compound  space group  case  theory  work function [eV]
Au2In2Sn (10-10) surface  P-3m1  film 11.9 angstroms in thickness  r2SCAN  4.24